Simulation summary

PBEsol on HSE06 geometries predicts that a Ni_Al center in AlN (charge 0, spin 3/2, about C3v symmetry, nucleus: N with 3 Al at 1.88 Å and 1 Ni at 1.95 Å, 1.95 Å from the atom with the most spin, mean of 4 alike) has an a_iso(¹⁴N) of 6.61 MHz, a dipolar hyperfine coupling T of ¹⁴N (A∥ = A_iso + 2T) of 2.64 MHz, a quadrupolar coupling constant CQ for nitrogen-14 of 1.35 MHz and a site spin magnetisation (Voronoi-cell integration) of 0.247 electrons.